Calculated properties

Na2Au (I4/mcm) was studied in r²SCAN, where its absorption of a small sphere in water (400 to 700 nm) equals 57 μm²/μm³ and its absorption of a small sphere in water (700 to 1350 nm) equals 4.1 μm²/μm³. Within r²SCAN+U, weberite-type Na2NiCrF7 is found to have a field gradient Vzz (Ni) of -2.70 ×10²¹ V/m², a field gradient's asymmetry (Ni) of 0.03, a quadrupole coupling size (Ni) of 10.6 MHz, a highest NQR line (Ni) of 5.29 MHz, a field gradient Vzz (Cr) of 1.55 ×10²¹ V/m² and a field gradient's asymmetry (Cr) of 0.33. Within r²SCAN, CaMgSn5 (Cmmm) is found to have an interband ε2 (0.5 eV) of 118, an interband ε2 (0.75 eV) of 65, an interband ε2 (1 eV) of 50, an interband ε2 (1.25 eV) of 49, an interband ε2 (1.5 eV) of 36 and an interband ε2 (2 eV) of 23. monoclinic PdPt10In6 (#12) was studied in r²SCAN, where its nearest neighbours (Pt–In) equals 2.70 Å, its nearest neighbours (Pd–In) equals 2.77 Å and its nearest neighbours (Pt–Pt) equals 2.79 Å. TiFeNi6 (P4/mmm) was studied in r²SCAN, where its mean Bader charge (Ti) equals 1.45 e, its mean Bader charge (Fe) equals 0.57 e and its mean Bader charge (Ni) equals -0.34 e. Within r²SCAN shifted to the HSE06 gap, tetragonal HfTiGe2O8 (#119) is found to have an onset of direct absorption at 1 per μm of 4.71 eV, a calculated onset above band gap of 0.21 eV, an onset of direct absorption at 10 per μm of 4.81 eV, a direct absorption at 589 nm of 0.00 per μm and an efficiency of an ideal solar cell 0.5 μm thick by direct absorption of 0.0 %. trigonal Ti3SBr4Cl3 (#143) was studied in r²SCAN+U+rVV10 shifted to the HSE06 gap, where its refractive index at 589 nm (across c) equals 2.48 and its refractive index at 589 nm (along c) equals 2.14. Within r²SCAN+U, orthorhombic CaCuF4 (#30) is found to have a net moment of 0.17 μB per atom. monoclinic MnTeS4 (#10) was studied in r²SCAN+rVV10, where its bulk over shear modulus equals 1.61, its longitudinal sound speed equals 3.97 km/s, its transverse sound speed equals 2.32 km/s, its mean sound speed equals 2.57 km/s, its Debye temperature equals 276 K and its minimum lattice thermal conductivity equals 0.62 W/(m K). tetragonal YNi2Zn9 (#141) was studied in r²SCAN, where its unscreened plasma energy of free electrons equals 3.19 eV, its least unscreened plasma energy over polarisations equals 2.99 eV, its lowest plasmon equals 12.96 eV, its plasmonic quality −ε1/ε2 at 633 nm equals 0.26, its sunlight absorbed by an opaque piece equals 35 % and its daylight through a 10 nm film equals 22 %. rhombohedral Y8PTe4Se3 (#166) was studied in r²SCAN+rVV10, where its states at the Fermi level per eV per atom of its element (Y 4d) equals 0.63, its states at the Fermi level per eV per atom of its element (P 3p) equals 0.040, its states at the Fermi level per eV per atom of its element (Te 5s) equals 0.004, its states at the Fermi level per eV per atom of its element (Te 5p) equals 0.080 and its states at the Fermi level per eV per atom of its element (Se 4p) equals 0.043. rhombohedral MnSO3 (#148) was studied in r²SCAN+U, where its field gradient Vzz (Mn) equals -2.94 ×10²¹ V/m², its field gradient's asymmetry (Mn) equals 0.77, its quadrupole coupling size (Mn) equals 23.4 MHz, its highest NQR line (Mn) equals 6.44 MHz, its field gradient Vzz (S) equals -21.8 ×10²¹ V/m² and its field gradient's asymmetry (S) equals 0.01.